First-principles data

DFT (r2SCAN) run on tetragonal LiSrPdP₂ (No. 119) finished: 4d-projected local density of states at the Fermi level per eV per strontium atom = 0.14, 4d-projected local density of states at the Fermi level per eV per palladium atom = 0.26, 3p-projected local density of states at the Fermi level per eV per phosphorus atom = 0.31